DFT results

HSE06 run on Cu4RbCl5 (I-4, No. 82) finished: magnetization M = 0.00 μ_B/atom
r2SCAN run on BeNi2Si (P63/mmc, No. 194) finished: heat of formation = -0.40 eV per atom
HSE06 with spin-orbit coupling run on PbRbCl3 (Pnma, No. 62) finished: minimum direct gap minus fundamental gap from HSE06 with spin-orbit coupling = 0.19 eV, HSE06 energy gap without minus with spin-orbit interaction = 0.63 eV
r2SCAN run on AuCrTe4 (P2/m) finished: largest atom-resolved magnetic moment = 3.17 Bohr magnetons, Js = 0.00 T, Fermi-level spin polarization magnitude = 0.0 %, FM stabilisation energy against the most favourable competing order = -34 meV per magnetic atom
PBE run on AgVO3 (C2/c) finished: computed Eg^dir = 2.05 eV
r2SCAN run on Tc3FeO12 (R-3c, No. 167) finished: cell volume per atom = 18.1 Å3/atom
r2SCAN+rVV10 run on CdNi(CN)2 (P31m) finished: energy relative to the most stable decomposition products = 400 meV per atom
r2SCAN run on ScAg2Al (Fm-3m) finished: B0 = 105 GPa